| formula | space group | theory | remark | enthalpy of formation [eV atom⁻¹] |
|---|---|---|---|---|
| monoclinic CrNb4TaC3 | Cm | mBEEF | doubtful: it includes the strain energy of another functional's geometry | -0.37 |